First-principles data

PBE gives ordered Mg$_{0.5}$Zn$_{0.5}$Te (P3m1) a lattice constant a of 4.470 Å and a lattice constant c of 14.77 Å.
r2SCAN predicts that YPtZn (I4mm) has a density of states within about 0.4 eV of the Fermi level of 0.365 states/eV per atom.
PBEsol predicts that the (100) surface of TiNbO4 (I-4m2) (3.9 Å film) has a surface energy of 0.6 J/m2.
PBEsol predicts that ordered Hg$_{0.4}$Zn$_{0.6}$S (R3m) has a hole mass (harmonic mean over directions) of 0.219 m_e.
PBE+D3(BJ) gives a bismuth atom occupying a selenium lattice site (site 2 of 4) in TaW$_{3}$Se$_{8}$ (Pmm2) (12.5% Bi-doped) a lattice constant a of 3.263 Å, a lattice constant b of 13.42 Å, a lattice constant c of 5.724 Å, a mean distance from the doped site to its 3 nearest neighbours of 2.993 Å and a change in volume per atom of 3.976 %.
SevenNet-0 (machine-learned potential) gives a neutral Te vacancy in rock-salt PbTe (Fm-3m) (32-atom cell, Te-rich) a formation energy of 1.3 eV.
PW91 gives a (111) slab of Cu (10.3-Å-thick slab) (remark: doubtful: it includes the strain energy of another functional's geometry) a surface energy of 1.3 J/m2. Measurements on Cu (Fm-3m) find a mean surface energy of 1.6 J/m² (just below melting point, approximate).
PBE gives Rh$_{2}$Sn (Pnma) a density of states within about 0.4 eV of the Fermi level of 0.734 states/eV per atom.
optB88-vdW predicts that a (11-20) slab of ordered In$_{0.4}$Ga$_{0.6}$As (R3m) (8.3-Å-thick slab) has an electron affinity of 3.9 eV.
PBE gives a (11-20) slab of ordered KCd$_{0.5}$Zn$_{0.5}$Bi (P-6m2) (9.6-Å-thick slab) an electron affinity of 3.1 eV.
revPBE predicts that SnGe2Si7 (P1) has a calculated band gap of 0.4 eV.
LDA gives Sn$_{2}$Pb$_{5}$GeTe$_{2}$Se$_{6}$ (Cm) a calculated band gap of 0.7 eV.